Computed values

r2SCAN with HSE06 band edges predicts that a lead atom occupying a bismuth lattice site (Pb_Bi) in BiBa2SbO6 (C2/m) (remark: further charges may be stable) has a 300 K emission peak width (FWHM) for capture of a CBM electron by the 0 charge state of 0.52 eV.
r2SCAN with HSE06 band edges predicts that a chromium atom occupying a hafnium lattice site (Cr_Hf) in TiHfO4 (P2/c) (remark: further charges may be stable) has a 300 K emission peak width (FWHM) for capture of a CBM electron by the 0 charge state of 0.69 eV.